Simulation summary

[r2SCAN on HSE06 geometries] monoclinic hafnia (space group No. 14), Tc substitutional on Hf, charge 0, spin 3/2, about C1 symmetry, nucleus: O with 1 Tc at 2.02 Å and 2 Hf at 2.10 to 2.16 Å, 2.02 Å from the atom with the most spin: nuclear quadrupole coupling constant of ¹⁷O = -3.63 MHz, Voronoi atomic spin population ρ = 0.096 electrons
[r2SCAN on HSE06 geometries] α-aluminum oxide, Au substitutional on Al, charge -1, spin 1/2, about C1 symmetry, nucleus: O with 3 Al at 1.80 to 1.94 Å and 1 Au at 2.05 Å, 2.05 Å from the atom with the most spin (remark: the sign means little, as η is near 1): nuclear quadrupole coupling constant of ¹⁷O = 2.72 MHz